r2SCAN+rVV10 run on PaSc2Na2Se6 (space group #12) finished: other spins edge below the valence band top = 1.61 eV, other spins edge above the conduction band bottom = 0.09 eV
r2SCAN+U run on CrBa2O4 (space group #62) finished: other spins edge below the valence band top = 0.06 eV, other spins edge above the conduction band bottom = 0.19 eV
r2SCAN+U run on NpHgTl2Br8 (space group #10) finished: other spins edge below the valence band top = 0.01 eV, other spins edge above the conduction band bottom = 0.84 eV
r2SCAN+U run on Rb6ZnCoO5 (space group Cm) finished: other spins edge below the valence band top = 0.16 eV, other spins edge above the conduction band bottom = 0.21 eV
r2SCAN+U run on Cs2NiN4O12 (space group #2) finished: other spins edge below the valence band top = 0.27 eV, other spins edge above the conduction band bottom = 0.01 eV
r²SCAN run on KNaCuF6 (space group P312) finished: other spins edge below the valence band top = 0.62 eV, other spins edge above the conduction band bottom = 0.55 eV
r2SCAN+U run on V2URbO8 (space group #164) finished: other spins edge below the valence band top = 1.06 eV, other spins edge above the conduction band bottom = 0.27 eV
r2SCAN+rVV10 run on UKCsS3 (space group #15) finished: other spins edge below the valence band top = 1.16 eV, other spins edge above the conduction band bottom = 0.89 eV